## Hf3S4Te2 (P-3m1)
r2SCAN+D3(BJ) results
cell volume per atom: 24.9 A^3/atom

## In2ZrCl6 (P-31m), at 3 GPa
r2SCAN+rVV10 results
cell volume per atom: 27.1 A^3/atom